We ran PBEsol ΔSCF on r²SCAN+rVV10 geometries on a surface Zn atom (bonded to 3 O, and to N of the adsorbate; 0.1 Å above the adsorbate-free surface's top heavy atom; one of 2 alike) beside the adsorbed product of the step Hf(NEtMe)4 → Hf(NEtMe)3* + NEtMe* on adsorbate-free wurtzite-type ZnO(10-10) (coverage 0.75 × 10¹⁴ cm⁻²) (remark: its lab check passed, but had no case like this; the product may have lower forms) and found that its E_B(Zn 2p3/2) − E_B(substrate Zn 2p3/2) is -0.04 eV.

We ran r²SCAN-D4/SMD//B3LYP-D4 with 12 explicit outer waters on the aqueous equilibrium [Ru(H2O)6]³⁺ + C3H2O4²⁻ ⇌ [Ru(C3H2O4)(H2O)4]⁺ + 2 H2O (ligand, in any protonation state: malonate) (remark: the same calculation in ωB97M-V/SMD missed its lab check; the method's mean absolute error on like measurements is 1.9 log units) and found that its log10 of the association constant at 25 °C is 14.5.

When an O atom (bonded to 2 Ga and 1 Zn at 1.86 to 2.01 Å) (the lower in coupling of 2 such) in In-Ga-Zn oxide (amorphous, 2:2:1 metal atomic ratio) (pristine, quenched model 1) is calculated with LAK on r²SCAN geometries (remark: such values missed their lab check; a learned potential made the glass), the C_Q(¹⁷O) is 4.91 MHz.

We ran RPBE//r²SCAN+rVV10 on the etch step (*O)2SiF(OH) + HF(g) → (*O)2SiF2 + H2O(g) (HF replacing OH) on hydroxylated (0001) surface of α-quartz SiO2 with 9.7 geminal Si-OH groups per nm² (1.44 nm² supercell) (remark: r2SCAN+rVV10 missed its lab check on barriers) and found that its forward barrier from the adsorbed state is 1.20 eV, its relative TS energy (separated reactants = 0) is 0.92 eV and its E(TS) − E(adsorbed products) is 0.94 eV.

When CH3CC adsorbed on Ru(10-11) is calculated with r²SCAN+rVV10//rev-vdW-DF2 (remark: the same calculation in rev-vdW-DF2 missed its lab check), the formation energy relative to CH4(g) and H2(g) is 2.04 eV.

When the (Bi_Si–F_i) defect complex in silicon (charge 0, C3v symmetry, local vibrational mode: the only one, mainly a stretch of Si-F) is calculated with RPBE at r²SCAN's lattice, the harmonic mode frequency ω (64-site supercell, Brillouin zone sampled at one point) is 528 cm^-1.

We ran transition-state theory on optB88-vdW//r²SCAN+rVV10 on the reaction Mo(CO)6 → Mo(CO)5* + CO* at a full inhibitor layer of hexanethiol (bound by HexSH → C6H13* + S* + ½ H2; 2.6 per nm²) on clean Mo(110) surface (supercell area 1.54 nm², p_gas = 10 Pa) (remark: not checked against measurements; from a constrained structure, not a true saddle; other bonds change too; the inhibitors move aside, over an unknown barrier; the top may be a constrained point on the way into the layer; with estimated vibrations) and found that its E_a(from adsorbed state, 250 °C) in the Arrhenius rate law is 0.88 eV, its log10 k_fwd (k_fwd in s⁻¹, adsorbed reactant) at 250 °C is 2.3, its log10 of the backward rate constant (s⁻¹) at 250 °C is 2.9 and its log10 of the gross forward rate per site in s⁻¹ at 250 °C, not corrected for the reverse reaction is -3.1.

When a Ga atom (neighbours O at 1.82, 1.83 and 1.86 Å; nearest metal Ga at 3.03 Å; 1.84 Å from the defect) with the most spin in its sphere at an O vacancy (charge +1; the missing O was bonded to 1 In and 2 Ga; nearest metals Ga at 1.8 Å, In at 1.9 Å, Ga at 2.8 Å, Ga at 3.2 Å and Ga at 3.6 Å) in In-Ga-Zn oxide (amorphous, 2:3:1 metal atomic ratio) is calculated with LAK on r²SCAN geometries (remark: not checked against measurements; a learned potential made the glass; the isotropic part lacks core polarization; this form is never the stable one in HSE06), the isotropic ⁶⁹Ga hyperfine interaction A_iso is 1106 MHz, the smallest-magnitude principal value of the ⁶⁹Ga hyperfine tensor is 1046 MHz, the principal value of A(⁶⁹Ga) with the second-largest magnitude is 1047 MHz and the principal ⁶⁹Ga HFCC (largest in magnitude) is 1226 MHz.

We ran r²SCAN + spin-orbit coupling on C16 Zr2Ni (I4/mcm) (r2SCAN-optimized geometry) and found that its ρ₀λ product along a (constant mean free path approximation) is 14.2 ×10⁻¹⁶ Ω m², its ρ₀λ product along c (constant mean free path approximation) is 17.4 ×10⁻¹⁶ Ω m² and its ρλ product (constant mean free path, from the direction-averaged conductivity) is 15.1 ×10⁻¹⁶ Ω m².

We ran PBEsol on rescaled r²SCAN geometries on interstitial B in RhSi (Pnma) (most stable site, B taken from α-rhombohedral B) (remark: not checked against measurements) and found that its solution energy without ZPE correction is 1.39 eV.

We ran r²SCAN-D4//ωB97X-D3(BJ) on the gas-phase ligand exchange via proton transfer NbCl5 + HN(CH3)2 → Nb(N(CH3)2)Cl4 + HCl (remark: the same calculation in ωB97M-V missed its lab check on transition metals' reaction enthalpies) and found that its ΔH_r(T = 298 K) is -0.4 kJ mol⁻¹.

We ran PBE0-D3(BJ)//ωB97X-D3(BJ) on the gas-phase dissociative ionization e⁻ + Mo(CO)2(CNMe) → Mo(CO)2 + CNMe⁺ + 2 e⁻ (CNMe: methyl isocyanide) (remark: not checked against measurements; a ground state's spin is unsure) and found that its thermodynamic energy threshold E_thr at 0 K is 13.81 eV.

When an O atom (bonded to 2 In and 2 Zn; 3.08 Å from the defect) at interstitial H (charge -1; as a hydroxyl; nearest metals In at 2.6 Å, In at 2.6 Å, Zn at 2.7 Å, In at 2.7 Å and In at 2.9 Å) in non-crystalline In-Zn oxide of metal composition In:Zn = 1:1 is calculated with LAK on r²SCAN geometries (remark: such values missed their lab check; a learned potential made the glass; it may ionize in a larger cell; metals trap two of the electrons, and in HSE06 such forms are almost never as stable as charge +1), the C_Q(¹⁷O) is 3.91 MHz.

We ran DFT-r2SCAN on the (O_N–O_N) defect complex in aluminum nitride (charge -2, atom: O with 3 Al at 1.72 to 1.84 Å, part of the defect) (remark: leaves out electrons in basins with no nucleus) and found that its ground-state Bader charge of O is -1.70 e.

When the gas-phase ion-pair formation e⁻ + AlMe2(OH2) → AlMe2⁻ + H2O⁺ + e⁻ is calculated with r²SCAN-D4//ωB97X-D3(BJ) (remark: not checked against measurements), the thermodynamic energy threshold E_thr at 0 K is 12.20 eV.

We ran r²SCAN+rVV10 on a surface Hf atom (bonded to 4 O and 2 F, and to O of the adsorbate; 3.4 Å below the adsorbate-free surface's top heavy atom) beside reacted MoO2Cl2 (split into ClMoO2 (on Hf and O) and Cl (on Hf)) on am-HfO2 with a surface F concentration of 6.7 at./nm² (coverage 0.84 × 10¹⁴ cm⁻²) (remark: one small patch, and a learned potential made the glass; the surface is metastable, as it has a lower form; other products may be lower) and found that its shortest Hf-O bond distance is 1.99 Å, its longest Hf–O bond length is 2.56 Å, its shortest Hf-F bond distance is 2.08 Å, its longest Hf–F bond length is 2.14 Å and its interatomic distance of the Hf-O bond (substrate to adsorbate) is 2.26 Å.

We ran HSE06 on r²SCAN geometries on a Zn atom (bonded to 4 O; 3.46 Å from the defect) at an O vacancy holding two H (charge 0; as two H on metals; the missing O was bonded to 1 In and 3 Zn; nearest metals Zn at 1.9 Å, Zn at 2.1 Å, In at 2.1 Å, Zn at 2.8 Å and Zn at 3.3 Å) in amorphous In-Ga-Zn oxide (In:Ga:Zn = 3:1:1) (remark: such values missed their lab check; a learned potential made the glass) and found that its QCC C_Q for Zn-67 is 46.3 MHz.

We ran r²SCAN-D4//ωB97X-D3(BJ) on gaseous MnH(CO)⁻ (quartet, anion of: carbonylhydridomanganese) and found that its ΔE(quartet → sextet) excluding zero-point energy is -0.01 eV.

When an isolated system of one neutral potassium atom and one neutral calcium atom (different orbitals for different spins, lowest state found) is calculated with scalar-relativistic r²SCAN, the net number of unpaired electrons at 1.2 Å is 1, the net number of unpaired electrons at 1.3 Å is 1, the net number of unpaired electrons at 1.4 Å is 1, the net number of unpaired electrons at 1.5 Å is 1, the net number of unpaired electrons at 1.6 Å is 1 and the net number of unpaired electrons at 1.8 Å is 1.

We ran transition-state theory on PBE0-D3(BJ) on the gas-phase reaction SbH2(NEtMe) → SbH + HNEtMe (remark: not checked against measurements; the products need a change of spin) and found that its log10 k_uni (s⁻¹) in the high-pressure limit at 200 °C is -4.3, its log10 k_uni (s⁻¹) in the high-pressure limit at 300 °C is -1.2 and its log10 k_uni (s⁻¹) in the high-pressure limit at 400 °C is 1.0.

When interstitially incorporated Mo in amorphous GeO2 (midgap Fermi level) is calculated with PBEsol on r²SCAN geometries (remark: not checked against measurements; a learned potential made the glass; a higher charge may be more stable), the energetically favoured charge state is 1 e.

When an O vacancy near the interface of amorphous HfO2 on amorphous InGaZnO4 (6.4 Å into the amorphous InGaZnO4 from interface 1, at a site bonded to 1 Ga + 2 In + 1 Zn, Fermi level at the VBM of amorphous InGaZnO4, against O2 molecules) is calculated with DFT-HSE06 (remark: one site in one model; the defect moves or rebonds away from this site; not converged with the cell's size; a lower structure may be missing; not checked against measurements), the E^f (q = +2) is -2.37 eV.

When an O atom (bonded to 3 In and 1 Zn; 2.64 Å from the defect) at interstitial H (charge -1; as a hydroxyl; nearest metals Zn at 2.3 Å, In at 2.5 Å, In at 2.6 Å, In at 2.6 Å and In at 2.8 Å) in In-Ga-Zn oxide (amorphous, 4:1:1 metal atomic ratio) is calculated with DFT-r2SCAN (remark: not checked against measurements; a learned potential made the glass; it may ionize in a larger cell; metals trap two of the electrons, and in HSE06 such forms are almost never as stable as charge +1; without the cell's charged background, about 0.2 eV higher per unit of positive charge; with the core hole its sign may differ), the initial-state ΔBE(O 1s) vs. the O mean in the defect-free film is 0.01 eV and the initial-state O 1s core-level binding energy shift relative to the same atom in the defect-free structure is -0.17 eV.

When polar orthorhombic (Pca21) HfO2 with Mg on 3.12% of the cation sites and compensating vacancies on 1.56% of the O sites ((111) film at +1% biaxial strain, one quasi-random Hf31MgO63 cell, lowest unconstrained path found for polarization reversal in 32 formula units) is calculated with DFT (LDA) (remark: not checked against measurements), the polarization reversal barrier is 54.4 meV per formula unit.

When the point defect Mg_Ga in monoclinic gallium oxide (charge +1, spin 1, on the Ga site with 6 O at a mean 2.00 Å, about C1 symmetry, nucleus: O with 2 Ga at 1.92 to 2.09 Å and 1 Mg at 2.15 Å, with the most spin) is calculated with r²SCAN on HSE06 geometries, the ¹⁷O nuclear quadrupole coupling e²Qq/h is -11.4 MHz and the atomic spin population (Voronoi partitioning) is 0.746 electrons.

When single V adatom on a free-standing h-BN monolayer containing a single N vacancy (at the top of the penetration barrier) is calculated with r²SCAN+rVV10 (remark: the top is a crossing of two electronic states), the sheet deformation energy is 5.81 eV.

When the reaction O-[C3H9Si]* + MoO2Cl2 → O-MoOCl2(O[C3H9Si])* at a full inhibitor layer of (dimethylamino)trimethylsilane (bound by SiMe3(NMe2) + H* → SiC3H9* + C2H7N; 2.7 per nm²), less one molecule per cell, on amorphous Al2O3 with 7.2 OH per nm² (1.11 nm² cell) is calculated with r²SCAN+rVV10 (remark: not checked against measurements; one patch of a glass that a learned potential made; the slab has a lower form), the reaction energy to the adsorbed products, relative to the separated reactants is -1.32 eV.

We ran DFT-r2SCAN on an O atom (bonded to 1 In, 1 Ga and 1 Zn; 3.21 Å from the defect) at interstitial H (charge -1; as a hydroxyl; nearest metals Zn at 2.6 Å, In at 2.7 Å, Ga at 2.7 Å, Zn at 2.8 Å and Ga at 2.9 Å) in amorphous InGaZnO4 of low density (4.75 g/cm³) (remark: such values missed their lab check; a learned potential made the glass; metals trap two of the electrons, and in HSE06 such forms are almost never as stable as charge +1; includes a lasting rearrangement of the glass) and found that its C_Q(¹⁷O) is -3.42 MHz and its electric-field-gradient (EFG) asymmetry η is 0.36.

We ran DFT-PBEsol on polar orthorhombic (Pca21) HfO2 with Al on 12.5% of the cation sites and Nb on 12.5% of the cation sites (stress-free, one quasi-random Hf24Al4Nb4O64 cell, lowest unconstrained path found for polarization reversal in 32 formula units) (remark: not checked against measurements; the path passes a structure below both polar states; the saddle is unconfirmed) and found that its polarization reversal barrier is 17.2 meV per formula unit.

When an O atom (bonded to 3 In; 3.87 Å from the defect) at interstitial H (charge -1; as a hydroxyl; nearest metals Ga at 2.4 Å, In at 2.6 Å, In at 2.7 Å, Ga at 2.8 Å and Ga at 2.9 Å) in non-crystalline In-Ga oxide of metal composition In:Ga = 1:1 is calculated with DFT-r2SCAN (remark: such values missed their lab check; a learned potential made the glass; the structure isn't a minimum in HSE06; metals trap two of the electrons, and in HSE06 such forms are almost never as stable as charge +1; includes a lasting rearrangement of the glass; the sign means little, as η is near 1), the C_Q(¹⁷O) is -4.84 MHz and the electric-field-gradient (EFG) asymmetry η is 0.96.

When the aqueous conversion of [Sr(C2H4O7P2)(H2O)5]²⁻ (distorted square antiprismatic, singlet, ligand bound by 1 alcohol OH and 2 phosphoryl O, protonated at coordinated alcohol O) to [Sr(C2H4O7P2)(H2O)3]²⁻ (octahedral, singlet, ligand bound by 3 phosphoryl O, protonated at alcohol O) (balanced by liquid water; ligand, in any protonation state: 1-hydroxyethane-1,1-diphosphonate) is calculated with ωB97M-V/SMD//B3LYP-D4 with no outer waters (remark: not checked against measurements), the standard Gibbs energy change (ΔG°, 25 °C) is 12.6 kJ mol⁻¹.

We ran DFT-HSE06 on nitrogen in place of oxygen in a stack of (010)-oriented monoclinic HfO2 between (110)-oriented molybdenum electrodes with 5.6 additional oxygen atoms per square nanometer (3-fold Hf-coordinated site in m-HfO2, 9.9 Å from the electrode's outermost plane at interface 1, 9.4×10¹³ cm⁻²) (remark: one site in one model; not checked against measurements) and found that its E_f(E_F,electrode) relative to molecular N2 and molecular O2 is 3.73 eV.